Crystal & Symmetry & Case & Method & Remark & Result \\
\hline
AlN & P6$_3$mc, no. 186 & ordered alloy with B on 1 of 4 Al sites, wurtzite structure, neutral Al3BN4 cell of symmetry Cm, B fills whole (0001) planes, in tension along [0001], other stresses relaxed & r²SCAN & the cell distorts with no load, and only one orientation of that was followed; B has broken a bond, so the cell is no longer wurtzite & shortest Al-N distance (among the unstrained crystal's neighbours, at the highest stress) 1.86 Å; longest Al-N distance (among the unstrained crystal's neighbours, at the highest stress) 2.25 Å; shortest B-N distance (among the unstrained crystal's neighbours, at the highest stress) 1.57 Å; longest B-N distance (among the unstrained crystal's neighbours, at the highest stress) 1.70 Å \\
F⁻-mediated aqueous cleavage, with NH$_4$⁺, of the Si-Si bond of SiH$_2$-Si on a cage edge, in a ten-atom silicon cluster model capped with H mimicking a (100) face & - & 3 additional explicit water molecules, 1 M preassociated etchant, associative pathway & PBE0-D3(BJ)/SMD//B3LYP-D4 & this method missed its lab check; the change with temperature is unreliable & log10 of the Eyring rate per bond in s⁻¹ (80 °C, 1 mol/L of preassociated etchant) -4.1 \\
single Al adatom at an Co-substituted B-type step of Al(111), with every second edge atom replaced by Co & - & - & transition-state theory on RPBE with PBEsol's prefactor & the same calculation in r2SCAN+rVV10 missed its lab check on barriers; the adatom is metastable, as it's lower once it enters or rearranges the surface; the clean slab's structure differs between functionals; the added element's arrangement is assumed; the prefactor is assumed, and may be tenfold off; only a scale, as the barrier is under 3 kT & rate per path of descending the step by exchange (25 °C) 2e+12 s⁻¹; rate per path of descending the step by exchange (100 °C) 2.4e+12 s⁻¹; rate per path of descending the step by exchange (250 °C) 3e+12 s⁻¹; rate per path of descending the step by exchange (400 °C) 3.4e+12 s⁻¹ \\
cubic RhAl & Pm-3m, no. 221 & P trapped at a vacancy of Al & RPBE on rescaled r²SCAN geometries & not checked against measurements; the small cell strains the interstitial, raising its energy & log10 of the vacancies per host atom needed to trap half of the P (100 °C) -59.4; log10 of the vacancies per host atom needed to trap half of the P (400 °C) -32.9; log10 of the vacancies per host atom needed to trap half of the P (800 °C) -20.7 \\
α-cristobalite SiO$_2$(101) surface with 4.9 single silanol groups per nm² & - & band of the Si-O stretch of OH bonded to Si (mixed with the motion of the slab's own bonds; bend of OH bonded to Si; the higher in wavenumber of 2 such; 2 modes per cell) at the reacting site after the step O-SiH2I* + H2O → O-SiH2(OH)* + HI (earlier: SiH2I2 binds at O-H and loses I as HI), cell covering 1.6 square nanometres & PBEsol & such values missed their lab check in r2SCAN+rVV10; the product may have lower forms & harmonic wavenumber (intensity-weighted mean) 939 cm-1 \\
F_O defect in a-In-Ga-Zn-O with a cation ratio of In:Ga:Zn = 5:1:3 & - & O site with d(O–Zn) = 1.99 Å and d(O–In) = 2.05, 2.09 Å in the defect-free cell & HISS & a learned potential made the glass; not checked against measurements; one site in one model & Fermi level, counted upwards from the conduction band minimum, at which the ion takes two electrons and parts into a neutral O vacancy and a distant ion (charge +1) 0.21 eV \\
bare monoclinic HfO2(-111) & - & recoil ejection of Hf from the surface, kick 25° from the outward normal at a random open azimuth to the Hf atom, which has 6 Hf-O bonds to the surface and lies 0.91 Å below the highest atom, 1.31 nm² cell at 0 K, one trajectory after a recoil of 28.91 eV, the departing fragment being the kicked atoms with any ligands that hung on them, less any that have broken away & r²SCAN molecular dynamics & may be off, as the trajectory didn't conserve energy well & force pulling the departing fragment back (at 304.28 fs) -2.67 eV/Å; force pulling the departing fragment back (at 346.73 fs) 0.02 eV/Å \\
reaction Zr(CH3O)(MeCp)2(CH3)* + H* → Zr(MeCp)2(CH3)* + CH3OH* on Al-terminated D023-ZrAl3(110) & - & - & harmonic transition-state theory on rev-vdW-DF2 & this method missed its lab check on barriers; the saddle is only one stage's, and another may be higher; the barrier may be too low, as DFT didn't follow the whole path; DFT didn't follow the whole path & log10 of the forward rate constant in s⁻¹ (200 °C, per site at unit coverages) -11.9; log10 of the forward rate constant in s⁻¹ (300 °C, per site at unit coverages) -7.4; log10 of the forward rate constant in s⁻¹ (400 °C, per site at unit coverages) -4.2; log10 of the backward rate constant in s⁻¹ (300 °C, per site at unit coverages) -1.0 \\
diffusion of the pair of substitutional Co and a vacancy on Si sites in bulk C11b MoSi2 & - & - & RPBE & not checked against measurements & migration barrier 0.57 eV \\
4H-SiC & P63mc & As on Si's site next to Cl on C's site, on the hexagonal site of Si and the quasi-cubic site of C, net spin 0 μB at charge +2 and 1 μB at charge +1, in a metastable form at charge +1 & DD-r²SCAN & such barriers missed their lab check, and real ones can be far lower & classical capture barrier from the configuration-coordinate curves (hole capture at charge +1) 2.02 eV; Marcus capture barrier (hole capture at charge +1) 1.39 eV \\
In-Ga-Zn oxide (amorphous, 5:1:6 metal atomic ratio) & - & O atom (neighbours In at 2.12 Å (which has 4 O), In at 2.26 Å (4 O), In at 2.30 Å (6 O), In at 2.43 Å (6 O); 2.53 Å from the defect) at an O vacancy holding one H (charge 0; as H on metal; the missing O was bonded to 2 In and 2 Zn; nearest metals Zn at 1.9 Å, In at 2.0 Å, In at 2.0 Å, Zn at 2.3 Å and Zn at 3.1 Å) & r²SCAN & a learned potential made the glass; it may ionize in a larger cell; this form is never the stable one in HSE06 & net s spin on the atom (in its PAW sphere) 0.004 electrons; net p spin on the atom (in its PAW sphere) 0.053 electrons \\
Al(C$_2$H$_5$)$_3$Cl* → Al(C$_2$H$_5$)$_3$* + Cl* on the Al-terminated NiAl(100) surface & - & - & harmonic transition-state theory on optB88-vdW//rev-vdW-DF2 & the same calculation in rev-vdW-DF2 missed its lab check on barriers & log10 of the forward rate constant in s⁻¹ (200 °C) 6.9; log10 of the forward rate constant in s⁻¹ (300 °C) 8.1; log10 of the forward rate constant in s⁻¹ (400 °C) 8.9; log10 of the backward rate constant in s⁻¹ (300 °C, per site at unit coverages) 7.8 \\
MgO & - & pair made of a Sc-for-Mg substitution and a Sc-for-Mg substitution, lowest formation energy configuration for each q & HSE06 & the supercell may bias an open shell's anisotropy; not checked against measurements & slope of the formation energy with tensile biaxial strain in the (001) plane (charge 0, minimum over orientations) -156 meV/%; slope of the formation energy with tensile biaxial strain in the (001) plane (charge 0, maximum over orientations) -147 meV/%; slope of the formation energy with tensile strain under uniaxial stress along [110] (charge 0, minimum over orientations) -112 meV/%; slope of the formation energy with tensile strain under uniaxial stress along [110] (charge 0, maximum over orientations) -29 meV/% \\
V_O near the interface of HfO$_2$/SiO$_2$ on Si$_{0.5}$Ge$_{0.5}$(001) pseudomorphically strained to Si & - & 0.3 Å into the Si0.5Ge0.5 from interface 1, the upper (001) face of Si0.5Ge0.5 against SiO2, total charge 0, reaction: Si-Si + H2O → Si-OH + H-Si & HISS + transition-state theory with a kT/h prefactor & one path at one site in one model; not checked against measurements & log10 of the zero-point-corrected reverse rate per second (at 125 °C) -9.6; log10 of the zero-point-corrected reverse rate per second (at 400 °C) -0.1 \\
cubic OsAl & Pm-3m, no. 221 & Ca diffusion by exchange with a vacancy, substituting for Al, as a complex with a vacant Al site & r²SCAN & not checked against measurements; an upper bound; activation energies built on it missed their lab check & migration barrier (in all three dimensions) 4.62 eV; top of the highest hop in which the guest moves (above the lowest guest-vacancy pair) 3.36 eV \\
Ti_Si close to the SiO$_2$–Si$_3$N$_4$ interface & - & 1.1 Å into the amorphous SiO2 from interface 2, at a site bonded to 1 N + 3 O, Fermi level at the VBM of amorphous Si3N4, against hcp Ti and Si & r²SCAN & one site in one model; not checked against measurements & formation energy (charge 0) -0.69 eV; formation energy (charge -1) 1.73 eV \\
amorphous InGaZnO4 with 6.9 OH per nm² & - & band of the Ga-O stretch of O bonded to Ga and Si (mixed with the Si-O stretch of O bonded to Ga and Si; 2 modes per cell) at the reacting site after the step O-H* + O-SiH2(NEt2)* → (O)2SiH2* + HNEt2 (earlier: SiH2(NEt2)2 binds at O-H and loses NEt2 as HNEt2), 1.2 nm² cell & PBEsol & not checked against measurements; one small patch, and a learned potential made the glass; the product may have lower forms; rough, from few k-points & infrared intensity (per cell, summed over both in-plane directions) 73 km/mol \\
reaction Ru(CH2CHCHCH2)(PhEt)* → Ru(cyclo[C(CHCH3)CHCHCHCHCH])(CH2CHCHCH2)* + H* on Ru(0001) precovered with 7.5 NH per nm² & - & 1.59 nm² cell, PhEt: ethylbenzene & harmonic transition-state theory on RPBE//rev-vdW-DF2 & the layer has a lower arrangement that the search missed; may be too fast, as any rise to the separated fragments isn't counted & log10 of the reaction probability per collision from the gas (300 °C, if the layer doesn't block it) -29.8 \\
XeF$_2$ adsorbate on bixbyite In$_2$O$_3$(111) bearing 3.4 bridging F per nm² from fluorination & - & not dissociated, surface concentration 0.56E14 cm-2 & r²SCAN+rVV10 & at best metastable, as a reacted form is lower in r2SCAN+rVV10 & shortest bond from adsorbate F to surface In 2.27 Å; largest change in Xe-F bond length on adsorption 0.089 Å \\
Rh & Fm-3m & Cd migration by the vacancy mechanism, on Rh's site, paired with a vacancy of Rh & r²SCAN & not checked against measurements & migration barrier (in all three dimensions) 1.85 eV; top of the highest hop in which the guest moves (above the lowest guest-vacancy pair) 0.85 eV; solute-vacancy binding energy (positive if they attract) 0.24 eV \\
orthorhombic ZrSi$_2$ & Cmcm, no. 63 & free-standing 1.1 nm thick (001) film, number of atomic layers N = 6 & RPBE on rescaled r²SCAN geometries & not checked against measurements & excess energy over the bulk crystal (0 K) 0.256 eV/atom; excess energy per nominal surface area (0 K) 1.33 J/m² \\
carbon interstitial (C_i) in the vicinity of the Al$_2$O$_3$–4H-SiC(0001) interface & - & depth 0.6 Å in the amorphous Al$_2$O$_3$ from interface 2 with the C-face (000-1) 4H-SiC, bonds to 1 C and 1 O when charged +2, to 1 Al, 1 C and 1 O when charged -4 & HSE06 & one site in one model & net spin moment (charge state -2) 0.00 μB; length of the C atom's shortest bond, to O (charge state -2) 1.274 Å; intrinsic atomic orbital (IAO) charge of the C atom (charge state -2) 0.09 e \\
cubic CdTe & F-43m, no. 216 & pure shear stress on the (111) plane in the [-1-12] direction & r²SCAN & this method missed its lab check; in r2SCAN an instability sets in before the peak & ideal shear strength (first peak of the true stress) 4.45 GPa; ratio of the ideal strength to the shear modulus 0.423 \\
bond scission in SiBrI$_2$* yielding SiI$_2$* + Br* on Si-terminated HfSi(210) (axes chosen so that b < c < a) & - & - & harmonic transition-state theory on RPBE//rev-vdW-DF2 & the saddle is mainly another motion than the bond's breaking; further bonds break past the saddle & log10 of the forward rate constant in s⁻¹ (200 °C) 11.6; log10 of the forward rate constant in s⁻¹ (300 °C) 11.8; log10 of the forward rate constant in s⁻¹ (400 °C) 11.9; log10 of the backward rate constant in s⁻¹ (300 °C, per site at unit coverages) 7.2 \\
hydrogen-terminated silicon (110) with one Si-H bond per top-layer atom & - & etch step (*Si)(*SiH)2SiBr + HBr(g) → (*SiH)2SiBr2 + *SiH (HBr breaking the Si-Si back bond), computational cell spanning 1.25 nm² in the surface plane & rev-vdW-DF2//r²SCAN+rVV10 & not checked against measurements & adsorption energy before reaction (negative if bound) -0.22 eV; reaction energy (from the separated reactants to the product) -0.43 eV \\
In-Ga-Zn oxide (amorphous, 4:1:1 metal atomic ratio) & - & O atom (neighbours In at 2.03 Å (which has 4 O), Zn at 2.05 Å (5 O), In at 2.09 Å (4 O); 2.8 Å from the defect) at an O vacancy holding one H (charge +1; as H on metal; the missing O was bonded to 4 In; nearest metals In at 2.1 Å, In at 2.3 Å, In at 2.5 Å, In at 2.6 Å and Ga at 3.3 Å) & HSE06 on r²SCAN geometries & such values missed their lab check; a learned potential made the glass & quadrupole coupling C_Q of ¹⁷O 6.23 MHz; field-gradient asymmetry η 0.47 \\
clean (111) surface of platinum & - & Si atom (in H3NSi3; bonded to H and N, and to 3 Pt of the surface; one of 3 alike) of reacted trisilylamine (split into H3NSi3 (on Pt) and 6 × H (on Pt)), surface concentration Γ = 0.94 nm⁻² & r²SCAN ΔSCF on r²SCAN+rVV10 geometries & not checked against measurements; other products may be lower & core-level Si 2p3/2 binding-energy shift (relative to Si bonded to 3 H and N in gaseous SiH3(NSi2H6), after adding the adsorbate-free surface's work function) -1.22 eV; initial-state part of the Si 2p3/2 shift (relative to Si bonded to 3 H and N in gaseous SiH3(NSi2H6), after adding the adsorbate-free surface's work function) 2.09 eV; final-state (screening) part of the Si 2p3/2 shift (relative to Si bonded to 3 H and N in gaseous SiH3(NSi2H6), after adding the adsorbate-free surface's work function) -3.31 eV \\
orthorhombic Si$_2$CN$_4$ & Aea2, no. 41 & Ru-for-Si substitution & DD-RSH-CAM & - & distance from the Ru atom to its nearest neighbour, N (charge +2) 1.80 Å; displacement of the Ru atom from the lattice site (charge +2) 0.13 Å; distance from the Ru atom to its nearest neighbour, N (charge +1) 1.81 Å; displacement of the Ru atom from the lattice site (charge +1) 0.16 Å; distance from the Ru atom to its nearest neighbour, N (charge 0) 1.85 Å; displacement of the Ru atom from the lattice site (charge 0) 0.22 Å \\
A-type La$_2$O$_3$ & - & pair made of an Y-for-La substitution and a native O interstitial, charge +2, at a 4-fold site of O, C1 symmetry, atom: one of the defect's two O, with 1 O and 5 La as neighbours & r²SCAN & the structure may be metastable in r2SCAN & single-atom (Einstein) wavenumber (stiffest axis, with all other atoms held) 676 cm-1; single-atom (Einstein) wavenumber (middle axis, with all other atoms held) 296 cm-1; single-atom (Einstein) wavenumber (softest axis, with all other atoms held) 240 cm-1 \\
gaseous PbO2 & - & name: lead dioxide & binary-encounter-Bethe (BEB) theory on G0W0 levels//ωB97X-D3(BJ) & not checked against measurements; too low, as an outer core shell is left out & electron-impact ionization rate coefficient (Maxwellian electrons, kT = 2 eV) 1.7e-16 m³/s; electron-impact ionization rate coefficient (Maxwellian electrons, kT = 3 eV) 1.5e-15 m³/s; electron-impact ionization rate coefficient (Maxwellian electrons, kT = 5 eV) 1e-14 m³/s; electron-impact ionization rate coefficient (Maxwellian electrons, kT = 10 eV) 5.1e-14 m³/s \\
amorphous Ta$_2$O$_5$ with 4.7×10¹⁴ OH/cm² & - & reaction O-AlEt2* + H2O → O-AlEt(OH)* + C2H6 (co-reactant's ligand exchange; following O-H* + AlEt3 → O-AlEt2* + C2H6; the grafted Al is bonded to one O and one OH of the surface), cell cross-section 1.27 nm² parallel to the surface & transition-state theory on ωB97M-V//r²SCAN+rVV10 & r2SCAN+rVV10 missed its lab check on barriers; a lower path may exist; one patch of a glass that a learned potential made & log10 of the rate constant of crossing the barrier in s⁻¹ (from the adsorbed state, 400 °C) 4.9 \\
extra H atom at an interstitial site near the amorphous La$_2$O$_3$/amorphous SiO$_2$ interface & - & d = 2.8 Å from interface 1 into a-La$_2$O$_3$, first shell: 1 La / 1 O (charge +1), 4 La (charge -1) & TASK & one site in one model; a metastable level in HSE06; the H stays a proton, with its electrons on the stack's own atoms; not converged with the cell's size; its depth differs with its charge; the same calculation in HSE06 missed its lab check & transition level above valence band of amorphous La2O3 (0/-1) 1.25 eV \\